When a titanium atom occupying a germanium lattice site in cristobalite-like GeSe₂ in I-42d is calculated with HSE, the minimum Ti–Se interatomic distance in charge state 0 is 2.38 Å, the Δr(Ti) from the lattice site, q = 0 is 0.02 Å, the minimum Ti–Se interatomic distance in charge state -1 is 2.44 Å, the Δr(Ti) from the lattice site, q = -1 is 0.01 Å, the minimum Ti–Se interatomic distance in charge state -2 is 2.43 Å and the Δr(Ti) from the lattice site, q = -2 is 0.39 Å.